Computed values

rev-vdW-DF2 gives Pt(CH3)3Cp adsorbed on Si-terminated PtSi(011) (axes b < a < c) precovered with 5.7 I per nm² (slab area 1.58 × 10⁻¹⁴ cm² per cell) a d_max(Pt-C) within the adsorbate of 2.37 angstrom and a r_max(C–C), adsorbate-internal bonds of 1.44 angstrom. optB86b-vdW on r2SCAN geometries gives dissolved Re in Mo2C (space group Pbcn) (rich limits set by the pure elements or spontaneous vacancies, ignoring other compounds) (remark: the same calculation in r2SCAN missed its lab check) an equilibrium activation energy Q for diffusion via Mo vacancies in the Mo-rich limit, measured from its lowest-energy site of 5.32 eV and an equilibrium Ea for Mo-vacancy-assisted diffusion from the ground-state site, C-rich of 5.04 eV. r2SCAN molecular dynamics predicts that the recoil ejection of Zn from the surface of bare a-InGaZnO4 surface (single recoil event of 11.84 eV, Zn knocked outward at 0° to the surface normal, starting 1.55 Å below the highest atom, 3 Zn-O bonds to the substrate, 1.16 nm² supercell at 0 K) (remark: a learned potential made the glass) has a strongest attractive force pulling the zinc atom back towards the surface of 4.36 eV/Å, an upward displacement of the Zn atom at maximum force of 1.94 angstrom, an emission angle with respect to the normal at the moment the zinc escapes the surface of 9 deg, a parallel kinetic energy E∥ of Zn on clearing the surface of 0.04 eV, an instantaneous kinetic energy of the substrate atoms as the Zn breaks clear of 1.65 eV and a maximum substrate atom displacement at the moment of Zn escape of 1.80 angstrom. PBEsol on HSE06 geometries predicts that the Cl_O-Sc_Zr associate in monoclinic ZrO2 (space group No. 14) (charge +1, spin 1/2, on the O site with 3 Zr at a mean 2.09 Å, about C1 symmetry, nucleus: O with 4 Zr at 2.16 to 2.27 Å, 2.82 Å from the atom with the most spin) (remark: this charge is never the stable one) has an a_iso(¹⁷O) of -2.95 MHz, an electron–nuclear dipolar coupling constant T for ¹⁷O (A∥ = A_iso + 2T) of -4.67 MHz, a CQ(¹⁷O) of -0.87 MHz and a net unpaired spin inside the atomic Voronoi polyhedron of 0.028 electrons.